Calculated properties

| Formula | Symmetry | Functional | Result |
|---|---|---|---|
| RbCr(SO₄)₂ | P-3 | r2SCAN+U | rms displacement along one axis at 298 K (Rb) 0.141 Å; rms displacement along one axis at 298 K (Cr) 0.078 Å; rms displacement along one axis at 298 K (S) 0.080 Å; rms displacement along one axis at 298 K (O) 0.109 Å |
| Ba₂Hf₇O₁₆ (barium hafnium oxide) | R-3 | r2SCAN | rms displacement along one axis at 298 K (Ba) 0.068 Å; rms displacement along one axis at 298 K (Hf) 0.056 Å; rms displacement along one axis at 298 K (O) 0.073 Å |
| Na2ZrGe2O7 | P-1 | r2SCAN | rms displacement along one axis at 298 K (Na) 0.134 Å; rms displacement along one axis at 298 K (Zr) 0.070 Å; rms displacement along one axis at 298 K (Ge) 0.072 Å; rms displacement along one axis at 298 K (O) 0.104 Å |
| Ge₂P₂S₆ | Pc | r2SCAN+rVV10 | rms displacement along one axis at 298 K (Ge) 0.140 Å; rms displacement along one axis at 298 K (P) 0.114 Å; rms displacement along one axis at 298 K (S) 0.138 Å |
| MnNb3S6 | P6322 | r2SCAN | rms displacement along one axis at 298 K (Mn) 0.092 Å; rms displacement along one axis at 298 K (Nb) 0.066 Å; rms displacement along one axis at 298 K (S) 0.074 Å |
| intermetallic Zr₂Pt₂AlBi | I-42d | r2SCAN | rms displacement along one axis at 298 K (Zr) 0.065 Å; rms displacement along one axis at 298 K (Pt) 0.067 Å; rms displacement along one axis at 298 K (Al) 0.077 Å; rms displacement along one axis at 298 K (Bi) 0.068 Å |
| bismuth tellurochloride | P6₃mc | r2SCAN+rVV10 | rms displacement along one axis at 298 K (Bi) 0.126 Å; rms displacement along one axis at 298 K (Te) 0.120 Å; rms displacement along one axis at 298 K (Cl) 0.141 Å |
| Ho₂HfS₅ (holmium hafnium sulfide) | Pnma | r2SCAN | rms displacement along one axis at 298 K (Ho) 0.079 Å; rms displacement along one axis at 298 K (Hf) 0.071 Å; rms displacement along one axis at 298 K (S) 0.079 Å |
| Ag2ScInSe4 | I-4 | r2SCAN+rVV10 | rms displacement along one axis at 298 K (Ag) 0.240 Å; rms displacement along one axis at 298 K (Sc) 0.146 Å; rms displacement along one axis at 298 K (In) 0.156 Å; rms displacement along one axis at 298 K (Se) 0.171 Å |
| SrSn₄Se₈ (strontium tin selenide) | R-3m | r2SCAN+rVV10 | rms displacement along one axis at 298 K (Sr) 0.148 Å; rms displacement along one axis at 298 K (Sn) 0.130 Å; rms displacement along one axis at 298 K (Se) 0.133 Å |
| KAlSiS4 | I-4 | r2SCAN+rVV10 | rms displacement along one axis at 298 K (K) 0.167 Å; rms displacement along one axis at 298 K (Al) 0.118 Å; rms displacement along one axis at 298 K (Si) 0.119 Å; rms displacement along one axis at 298 K (S) 0.147 Å |
| strontium chromate | I4₁/a | r2SCAN | rms displacement along one axis at 298 K (Sr) 0.098 Å; rms displacement along one axis at 298 K (Cr) 0.086 Å; rms displacement along one axis at 298 K (O) 0.116 Å |